With DFT-PBEsol, we obtain for Mg2OsH6 in Fm-3m (-1.5% (111) biaxial strain) a lowest optical phonon frequency at Γ (imaginary shown as negative) of 177.2 cm⁻¹, a ⟨ε∞⟩ of 5.248, an orientationally averaged refractive index in the long-wavelength limit of 2.291 and a refractive index difference ne − no of 0.007.
Calculations on CsCl-type CsAu (under uniaxial strain of +2.4% in the [001] direction) with SevenNet-l3i5+D3(BJ) (machine-learned potential) yield a lowest optical phonon frequency at Γ (imaginary shown as negative) of 57.79 cm⁻¹.